{"formula": "gas-phase reaction [Mo(NH2)4]2 → 2 Mo(NH2)4", "xc": "a collision-limit estimate on r²SCAN-D4//PBE0-D3(BJ)", "remark": "not checked against measurements; the functionals disagree widely; the program warned about an electronic state", "upper bound on log10(k∞/s⁻¹) at 200 °C": -9.6, "upper bound on log10(k∞/s⁻¹) at 300 °C": -4.4, "upper bound on log10(k∞/s⁻¹) at 400 °C": -0.7}
{"formula": "3C-SiC", "sg": "F-43m", "case": "Ga atom occupying a C lattice site, q = -1, defect density 1×10²⁰ cm⁻³, without phonon-carrier scattering", "xc": "HSE06 (partly with r²SCAN force constants) + T-matrix and Boltzmann transport", "remark": "the same calculation in r2SCAN missed its lab check on dopants that give free carriers", "average mass-only phonon-defect scattering rate at 2 THz [ns⁻¹]": 0.32, "average mass-only phonon-defect scattering rate at 3 THz [ns⁻¹]": 2.1, "average mass-only phonon-defect scattering rate at 4 THz [ns⁻¹]": 9.7, "average mass-only phonon-defect scattering rate at 6 THz [ns⁻¹]": 160, "average mass-only phonon-defect scattering rate at 8 THz [ns⁻¹]": 120, "average mass-only phonon-defect scattering rate at 12 THz [ns⁻¹]": 55}
{"formula": "β-Si3N4", "case": "complex formed by a Ti atom occupying a Si lattice site and the H interstitial, charge 0, spin 1/2, about Cs symmetry, nucleus: Si with 4 N at 1.67 to 1.74 Å, 3.2 Å from the atom with the most spin", "xc": "DD-PBE0 on HSE06 geometries", "remark": "the isotropic part lacks core polarization", "isotropic part of the ²⁹Si hyperfine tensor [MHz]": -32.0, "A_dip(²⁹Si) (A∥ = A_iso + 2A_dip) [MHz]": -1.93}
{"formula": "gaseous Al(acac)3", "case": "name: tris(acetylacetonato)aluminium", "xc": "binary-encounter-Bethe (BEB) theory on Hartree-Fock orbitals with an ωB97M-V threshold", "remark": "not checked against measurements", "maximum total EI cross section [Å²]": 44.4, "E(σ_max) for electron-impact ionization [eV]": 82}
{"formula": "a-InGaZnO4", "case": "mean spectrum of 8 random O atoms, melt-quench model no. 4, without defects, 1 eV smearing, energy calibration from the experimental ZnO peak position", "xc": "LAK with a full core hole on r²SCAN geometries", "remark": "not checked against measurements; a learned potential made the glass", "height of the only peak in the O K-edge absorption cross-section [Mb]": 0.94}
{"formula": "B11 TiAu", "sg": "P4/nmm", "xc": "RPBE + Boltzmann transport with electron-phonon scattering", "remark": "the same calculation in r2SCAN missed its lab check", "phonon-limited electrical resistivity along a at 295 K [μΩ-cm]": 13.8, "phonon-limited electrical resistivity along c at 295 K [μΩ-cm]": 33.8, "resistivity due to phonon scattering at T = 295 K (1/σ_avg, with σ averaged over directions) [μΩ-cm]": 17.1, "electron mean free path at 295 K, ρλ/ρph [nm]": 8.44}
{"formula": "reaction Hf(CH3NCH2)(N(CH3)2)3* → Hf(N(CH3)2)3* + CH3NCH2* on Hf/N-terminated HfN(100)", "xc": "rev-vdW-DF2", "remark": "this method puts whole depositions too far uphill; the program warned about an electronic state", "reaction energy relative to isolated adsorbed species, without coadsorbate interactions [eV]": 0.69}
{"formula": "conversion of surface-bound cyclo[C(CH2)CHCHCHCHCH] to cyclo[C(CH)CHCHCHCHCH] by O adatoms, with OH* as co-product, on Mo(110)", "xc": "harmonic transition-state theory on rev-vdW-DF2", "remark": "this method missed its lab check on barriers", "log10 of the forward rate constant in s⁻¹ at 200 °C, per site at unit coverages": -1.9, "log10 of the forward rate constant in s⁻¹ at 300 °C, per site at unit coverages": 0.7, "log10 of the forward rate constant in s⁻¹ at 400 °C, per site at unit coverages": 2.5, "300 °C reverse rate constant per site at unit coverages, log10(k/s⁻¹)": 9.4}